Computed values

Within rev-vdW-DF2, SiH₂F₂* → SiHF₂* + H* on the Si-terminated CoSi₂(111) surface (remark: this method missed its lab check; the saddle is mainly another motion than the bond's breaking) is found to have an E_TS − E_IS, with the adsorbed reactant as initial state of 0.38 eV and an energy of the activated complex relative to the reactant in the gas phase of 0.16 eV.

the reaction Al(MeCp)* → Al* + (MeCp)* on Al/Sc-terminated Al3Sc(111) was studied in r2SCAN+rVV10//rev-vdW-DF2 (remark: the same calculation in rev-vdW-DF2 missed its lab check; DFT didn't follow the whole path), where its E_TS − E_IS, with the adsorbed reactant as initial state equals 0.46 eV and its energy of the activated complex relative to the reactant in the gas phase equals -1.79 eV.

Within optB88-vdW//rev-vdW-DF2, the reaction cyclo[C(CH2CH3)(Si)CHCHCHCH]* → (EtCp)* + Si* on Ru/Si-terminated CsCl-type RuSi(110) (remark: the same calculation in rev-vdW-DF2 missed its lab check) is found to have an E_TS − E_IS, with the adsorbed reactant as initial state of 0.54 eV.

Within rev-vdW-DF2, the reaction SiH2N(C(CH3)(NCH3))(CH3)* → SiHN(C(CH3)(NCH3))(CH3)* + H* on Co(0001) (remark: this method missed its lab check) is found to have an E_TS − E_IS, with the adsorbed reactant as initial state of 0.13 eV.

the reaction iPr-amd* → CH3CH(CH3)NC(CH2)NCH(CH3)CH3* + H* on Si-terminated NiSi2(111) (iPr-amd: N,N'-diisopropylacetamidinate) was studied in RPBE//rev-vdW-DF2, where its E_TS − E_IS, with the adsorbed reactant as initial state equals 1.02 eV.

the reaction CH3CHCH* → CH3CCH* + H* on Si-terminated TaSi2(10-12) was studied in rev-vdW-DF2 (remark: this method missed its lab check), where its E_TS − E_IS, with the adsorbed reactant as initial state equals 0.65 eV.

Within optB88-vdW//rev-vdW-DF2, SiCl₂F₂(ads) → SiCl₂F(ads) + F(ads) on Si-terminated C54-phase TiSi₂(111) (remark: the same calculation in rev-vdW-DF2 missed its lab check; DFT didn't follow the whole path) is found to have an E_TS − E_IS, with the adsorbed reactant as initial state of 0.69 eV and an energy of the activated complex relative to the reactant in the gas phase of 0.28 eV.

the surface reaction HCN(a) → CN(a) + H(a) on the N termination of ε-TaN(101̄1) was studied in optB88-vdW//rev-vdW-DF2 (remark: the same calculation in rev-vdW-DF2 missed its lab check), where its E_TS − E_IS, with the adsorbed reactant as initial state equals 1.03 eV and its energy of the activated complex relative to the reactant in the gas phase equals -2.21 eV.

the decomposition of surface-bound CH₂CHCHC to surface-bound CHCHCHC and hydrogen adatom on Ir(211) was studied in rev-vdW-DF2 (remark: this method missed its lab check), where its E_TS − E_IS, with the adsorbed reactant as initial state equals 0.46 eV.

Within r2SCAN+rVV10//rev-vdW-DF2, the elementary step CH₂CH* → CH₂* + CH* on CoAl(110) with mixed Al/Co termination (remark: the same calculation in rev-vdW-DF2 missed its lab check; the slab's lower magnetic state isn't used) is found to have an E_TS − E_IS, with the adsorbed reactant as initial state of 1.30 eV.

Within RPBE//rev-vdW-DF2, the reaction Rh(C2H4)2(Cp)* → Rh(cyclo[CCHCHCHCH])(C2H4)2* + H* on Rh(211) (remark: the barrier may be far too high, as the path may not begin at the reactant's lowest pose; only an estimate, as no saddle converged) is found to have an E_TS − E_IS, with the adsorbed reactant as initial state of 0.66 eV and an energy of the activated complex relative to the reactant in the gas phase of 0.39 eV.

Within rev-vdW-DF2, cleavage of CHCHCHCCH* into CHCHCH* and CHC* on MnP-type RhSi(011) terminated by Si (axis convention b < a < c) (remark: this method missed its lab check) is found to have an E_TS − E_IS, with the adsorbed reactant as initial state of 1.35 eV.

the reaction CCCCC* → CCC* + C2* on Al/Ni-terminated NiAl(110) was studied in r2SCAN+rVV10//rev-vdW-DF2 (remark: the same calculation in rev-vdW-DF2 missed its lab check), where its E_TS − E_IS, with the adsorbed reactant as initial state equals 1.33 eV.

Within rev-vdW-DF2, the reaction Ru(Me-amd)* → Ru* + Me-amd* on Ru(0001) (Me-amd: N,N'-dimethylacetamidinate) (remark: this method missed its lab check) is found to have an E_TS − E_IS, with the adsorbed reactant as initial state of 0.24 eV.

Within RPBE//rev-vdW-DF2, the reaction (EtCp)* → cyclo[C(CHCH3)CHCHCHCH]* + H* on Si-terminated IrSi(011) (axes b < a < c) is found to have an E_TS − E_IS, with the adsorbed reactant as initial state of 0.76 eV.

the reaction cyclo[CH(SiCl)CHCHCHCH]* → cyclo[CH(Si)CHCHCHCH]* + Cl* on Ni/Si-terminated NiSi(111) was studied in optB88-vdW//rev-vdW-DF2 (remark: the same calculation in rev-vdW-DF2 missed its lab check), where its E_TS − E_IS, with the adsorbed reactant as initial state equals 0.37 eV.